## the reaction CH3OH* → CH3* + OH* on Ru(0001) precovered with 2.0 CH2CHCHCH2 per nm², 1.02 nm² cell
optB88-vdW//rev-vdW-DF2 results
remark: not checked against measurements
reaction energy E_rxn, non-interacting separate adsorbates: -0.74 eV

## clean InAs(110) surface, neutral B atom on In's site, A = 1.57 nm² per surface cell
HSE06-D3(BJ)//r2SCAN+rVV10 results
remark: r2SCAN+rVV10 missed its lab check
energy change on moving the atom from the sixth layer to the top layer: -0.35 eV
segregation energy from the 6th to the 2nd atomic layer, negative if favorable: -0.30 eV
segregation energy from the sixth atomic layer to the third atomic layer, negative if favourable: -0.10 eV
fourth-layer segregation energy, referenced to the sixth layer, negative if favourable: -0.05 eV